Sc2SiSe (Cmcm), neutral Sc vacancy | r²SCAN | M<sub>tot</sub>(with vacancy) − M<sub>tot</sub>(pristine) 0.00 μ_B
ZrTi3N4 (Cmmm), neutral N vacancy | r²SCAN | M<sub>tot</sub>(with vacancy) − M<sub>tot</sub>(pristine) 0.00 μ_B
V3GaN (Cmcm), neutral N vacancy | PBEsol | M<sub>tot</sub>(with vacancy) − M<sub>tot</sub>(pristine) 0.00 μ_B
K2Ag2Zn15 (R-3m), neutral Zn vacancy | r²SCAN | M<sub>tot</sub>(with vacancy) − M<sub>tot</sub>(pristine) 0.00 μ_B
CuMg30AlO32 (P4/mmm), neutral O vacancy | r²SCAN | M<sub>tot</sub>(with vacancy) − M<sub>tot</sub>(pristine) 0.00 μ_B
ZrTiZnN (Cmcm), neutral vacant Zn site | r²SCAN | M<sub>tot</sub>(with vacancy) − M<sub>tot</sub>(pristine) 0.00 μ_B
Ga3AlSb4 (P-43m), neutral Al vacancy | r2SCAN+rVV10 | M<sub>tot</sub>(with vacancy) − M<sub>tot</sub>(pristine) 0.00 μ_B
HgZn3Te4 (Pmn21), neutral Zn vacancy | r²SCAN | M<sub>tot</sub>(with vacancy) − M<sub>tot</sub>(pristine) 0.00 μ_B
Rb2CuTaTe4 (Fddd), neutral Vac_{Te} defect | r2SCAN+rVV10 | M<sub>tot</sub>(with vacancy) − M<sub>tot</sub>(pristine) 0.00 μ_B
CaSnSe<sub>2</sub> (R-3m), neutral vacant Sn site | r²SCAN | M<sub>tot</sub>(with vacancy) − M<sub>tot</sub>(pristine) 0.00 μ_B
EuRh<sub>2</sub>B<sub>2</sub>N (I4/mmm), neutral vacant N site | r²SCAN | M<sub>tot</sub>(with vacancy) − M<sub>tot</sub>(pristine) 0.38 μ_B
Ag<sub>2</sub>BeSiS<sub>4</sub> (I-4), neutral vacant S site | HSE06+D3 | M<sub>tot</sub>(with vacancy) − M<sub>tot</sub>(pristine) 0.00 μ_B